DFT results

HSE06 predicts that V_{Mo}^0 in intermetallic Ta2Mo (I4/mmm) (27-atom cell, Ta-rich) (remark: doubtful: it includes the strain energy of another functional's geometry) has an energy of formation of 2.5 eV.

HSE06 predicts that the (11-20) surface of yttrium gallium nitride YGaN2 (P3m1) (3.5 Å film) has a theoretical lowest direct bandgap of 2.547 eV.

PBEsol+D3(BJ) predicts that MgH2OCl2 (Pnma) has a theoretical lowest direct bandgap of 5.485 eV.

r2SCAN gives an intermetallic MgNi5(100) slab (Cmmm) (10.7 Å film) a work function of 4.4 eV.

r2SCAN+SOC predicts that Zr_{Ti} (site 4 of 4) in hafnium titanium niobium nitride HfTi4NbN6 (Pm) (1 in 8) has a near-Fermi-level density of states (DOS, window half-width ≈ 0.4 eV) of 0.385 states/eV per atom.

r2SCAN predicts that an intermetallic VNi5(100) slab (Cmmm) (7.0 Å film) has a γ_surf of 2.7 J/m2.

r2SCAN gives Ti2Ru4Ni2Al3Si (I4mm) a near-Fermi-level density of states (DOS, window half-width ≈ 0.4 eV) of 0.323 states/eV per atom and an alloy formation enthalpy from the P4mm parent compounds TiRu2NiAl2 and TiRu2NiSi2 of -24.82 meV atom⁻¹.

LDA predicts that the sodium scandium indium chloride NaScIn2Cl6 (R3) (remark: doubtful: it relaxed to a cell whose proportions differ from the given one's by over 8%) has a theoretical widest band gap in the vicinity of the Fermi level of 2.647 eV and a theoretical energy separation between the highest filled and lowest empty states of 2.647 eV.

r2SCAN gives P substituting for As (site 2 of 4) in InGa2Al3As6 (R3) (1 in 24) an a of 7.005 Å, a cell length c of 19.96 Å, a ⟨d⟩ from the doped site to its 4 NNs of 2.430 Å and a volumetric strain based on volume per atom of -0.441 %.

LDA predicts that intermetallic Ca2Pd6Ga (C2/m) has a near-Fermi-level density of states (DOS, window half-width ≈ 0.4 eV) of 0.412 states/eV per atom.

LDA gives the hafnium molybdenum oxide HfMoO4 (Cmmm) a near-Fermi-level density of states (DOS, window half-width ≈ 0.4 eV) of 0.447 states/eV per atom, a spin polarization near the Fermi level of 69.66 % and a largest local magnetic moment (spin contribution) of 1.678 μB.

PBEsol predicts that V_{Cu}^0 (4-fold site) in calcium copper oxide CaCuO2 (Cmmm) (32-atom cell, from the pure elements) has an energy of formation of -0.1 eV.